First-principles data

When MoSe2 (0001) covered by Au (111) is calculated with r2SCAN+rVV10 with HSE06 band edges (remark: this method failed a lab check: a barrier's change between two metals on one substrate), the electron barrier height is 0.605 eV and the hole barrier height is 0.796 eV. We ran r2SCAN+rVV10 with HSE06 band edges on Fm-3m TiN(100) on R-3m RbErO2(0001) (remark: this method failed a lab check: a barrier's change between two metals on one substrate; 4f levels left out) and found that its electron barrier height is 4.34 eV and its hole barrier height is 0.753 eV. When LiCl (100) covered by Ta3Al2C (100) is calculated with r2SCAN+rVV10 with HSE06 band edges (remark: this method failed a lab check: a barrier's change between two metals on one substrate), the electron barrier height is 2.91 eV and the hole barrier height is 4.99 eV. We ran r2SCAN+rVV10 with HSE06 band edges on cubic CuI (110) covered by Fe (110) (remark: this method failed a lab check: a barrier's change between two metals on one substrate) and found that its electron barrier height is 1.10 eV and its hole barrier height is 1.46 eV. We ran r2SCAN+rVV10 with HSE06 band edges on BAs (110) covered by Ti6O (10-10) (remark: this method failed a lab check: a barrier's change between two metals on one substrate) and found that its electron barrier height is 1.18 eV and its hole barrier height is 0.573 eV. We ran r2SCAN+rVV10 with HSE06 band edges on CsF (100) covered by TiN (100), coincidence cell 2 (remark: this method failed a lab check: a barrier's change between two metals on one substrate) and found that its electron barrier height is 0.655 eV and its hole barrier height is 6.69 eV. We ran r2SCAN+rVV10 with HSE06 band edges on Fm-3m TiN(100) on F-43m BN(110) (remark: this method failed a lab check: a barrier's change between two metals on one substrate) and found that its electron barrier height is 1.73 eV and its hole barrier height is 4.06 eV. We ran r2SCAN+rVV10 with HSE06 band edges on the monolayer HfSe2/IrO2 (110) interface (remark: this method failed a lab check: a barrier's change between two contacts, against spectra) and found that its electron barrier height is 0.867 eV and its hole barrier height is 0.269 eV. When Pnma Cr3C(011) on P4/nmm BiOF(001) is calculated with r2SCAN+rVV10 with HSE06 band edges (remark: this method failed a lab check: a barrier's change between two metals on one substrate), the electron barrier height is 0.731 eV and the hole barrier height is 3.47 eV. When P63/mmc Ho(10-10) on Cmcm InVO4(011) is calculated with r2SCAN+rVV10 with HSE06 band edges (remark: this method failed a lab check: a barrier's change between two metals on one substrate; 4f levels left out), the electron barrier height is 0.575 eV and the hole barrier height is 4.07 eV. We ran r2SCAN+rVV10 with HSE06 band edges on MgBr2 (0001) covered by Co2FeSi (111) (remark: this method failed a lab check: a barrier's change between two metals on one substrate) and found that its electron barrier height is 0.212 eV and its hole barrier height is 5.25 eV. When Im-3m Na(100) on Fm-3m SrO(100) is calculated with r2SCAN+rVV10 with HSE06 band edges (remark: this method failed a lab check: a barrier's change between two metals on one substrate), the electron barrier height is 1.06 eV and the hole barrier height is 3.71 eV.